Calculated properties

MACE-MPA-0 (machine-learned potential) gives ordered Sn$_{0.5}$Ge$_{0.5}$Se$_{2}$ in C2 an excess enthalpy over a mechanical mixture of I-42d GeSe$_{2}$ and I-42d SnSe$_{2}$ of -1.529 meV/atom.